Ni11V8O32 in P-1, triclinic; r²SCAN+U (remark: the magnetic order is undecided); largest site-resolved magnetic moment: 1.68 μ_B; spontaneous magnetization: 0.42 T; energy of the lowest non-ferromagnetic order relative to the ferromagnetic state: 0.0 meV per magnetic atom
ordered Hg2TiTe1.5S0.5 in P-3m1, trigonal; r2SCAN; magnetic moment per atom: 0.0 μB/atom
AlZr3N2 in P63/mmc; r2SCAN; incompressibility: 177 GPa
Sc2O2(SeO3) in P21/c, monoclinic; r2SCAN; ρ_calc: 3.84 g/cm³; energy above the lowest-energy combination of other phases: -14 meV per atom; energy of cohesion: 5.85 eV/atom
K19BaO(CN2)8F3 in Cm, monoclinic; r²SCAN+rVV10; volume per atom: 18 A^3/atom
ordered Sr0.5Ca0.5Te0.5Se0.5 in P63mc, hexagonal; r²SCAN+rVV10; formation energy: -2.1 eV/atom
ZnO in F-43m, cubic; r²SCAN+rVV10, averaged at 300 K; ⟨m_h*⟩: 1.56 m0 [expt.: ZnO (P63mc): hole mass 0.59 m_e (overall value)]
Sn7Nb12O44 in P-1; r2SCAN; modulus of elasticity in shear: 72 GPa; Young's modulus: 185 GPa